First-principles data

TASK on r2SCAN+rVV10 geometries predicts that the short-circuited TiN(111)/Pca2_1-Hf₀.₅Zr₀.₅O₂(001)/TiN(111) heterostructure with each electrode terminated by its Ti plane (N = 8 cation planes, ordered alloy, strained rock-salt TiN fitted to the film, atomically sharp single-domain model, polarization referenced to cubic fluorite, Ru replacing the electrode metal in the plane touching the top interface, polarization directed away from the top interface) (remark: not checked against measurements; the film became distorted at an interface; the reference film became distorted at an interface) has a change in the top-interface n-type Schottky barrier height relative to the unmodified interface of 0.50 eV.